{"formula": "TiNbSi2", "sg": "Immm, #71", "case": "-1.2% axial strain in the [010] direction", "xc": "PBEsol", "lowest optical phonon at the zone centre (negative if imaginary) [cm⁻¹]": 80.98}
{"formula": "BaPbZr2O6", "sg": "Pmm2, #25", "xc": "SevenNet-l3i5 (machine-learned potential)", "shear modulus (Hill average) [GPa]": 62.07, "Young's modulus (Hill average) [GPa]": 159.8, "Poisson's ratio (Hill average)": 0.287, "longitudinal speed of sound in a polycrystal [km/s]": 5.554, "transverse speed of sound in a polycrystal [km/s]": 3.037, "elastic Debye temperature [K]": 405.5}
{"formula": "HfTiO4 (hafnium titanate)", "sg": "P2/c, #13", "case": "uniaxially strained by +1% along [001], zero transverse strain", "xc": "PBE", "mean distance to the nearest neighbour [Å]": 1.952, "shortest distance from Ti to its first shell of neighbours [Å]": 1.905, "longest distance from Ti to its first shell of neighbours [Å]": 2.096}
{"formula": "w-boron arsenide", "xc": "PBEsol", "lowest optical phonon at the zone centre (negative if imaginary) [cm⁻¹]": 130.1, "mean electronic relative permittivity": 9.718}
{"formula": "Nd2CuO4 (neodymium cuprate)", "sg": "I4/mmm, #139", "case": "+3% axial strain in the [100] direction", "xc": "PBEsol", "lattice constant c [Å]": 11.71, "density [g/cm³]": 7.663, "mean distance to the nearest neighbour [Å]": 2.141, "shortest distance from Nd to its first shell of neighbours [Å]": 2.286, "longest distance from Nd to its first shell of neighbours [Å]": 2.327, "mean transverse strain [%]": -0.937, "experimental value": "unstrained Nd2CuO4 (tetragonal, I4/mmm): a = 3.942, c = 12.12 Å, density 7.3 g/cm³"}
{"formula": "PtAgCu3", "sg": "Cm", "xc": "EAM (force field)", "shear modulus (Hill average) [GPa]": 35.38, "Young's modulus (Hill average) [GPa]": 96.07, "Poisson's ratio (Hill average)": 0.358, "longitudinal speed of sound in a polycrystal [km/s]": 3.602, "transverse speed of sound in a polycrystal [km/s]": 1.695, "elastic Debye temperature [K]": 239.6}
{"formula": "monoclinic sodium hydroxide", "case": "-2% biaxial strain parallel to (001)", "xc": "PBEsol", "mean electron effective mass [m_e]": 0.47}
{"formula": "Zn2Al3InSe8", "sg": "C2, #5", "xc": "PBEsol", "density [g/cm³]": 4.687, "mean distance to the nearest neighbour [Å]": 2.428, "lattice constant a [Å]": 7.820, "lattice constant b [Å]": 11.09, "lattice constant c [Å]": 7.831, "β of the conventional cell [°]": 90.00}
{"formula": "ZrGe4SiN8", "sg": "C2/m", "xc": "rev-vdW-DF2", "calculated band gap [eV]": 0.64}
{"formula": "CoPt", "sg": "Pm-3m, #221", "xc": "MEAM (force field)", "remark": "doubtful: the cell is unstable against strain in DFT", "elastic constant C11 [GPa]": -308.4, "elastic constant C12 [GPa]": 441.7, "elastic constant C44 [GPa]": 175.2}
{"formula": "In2Ga3AlAs6", "sg": "P1, #1", "case": "-2.4% biaxial strain parallel to (001)", "xc": "r2SCAN", "volume [Å³/atom]": 23.6}
{"formula": "C5SnN8", "sg": "I-4, #82", "case": "at 9 GPa", "xc": "PBEsol", "volume [Å³/atom]": 8.2}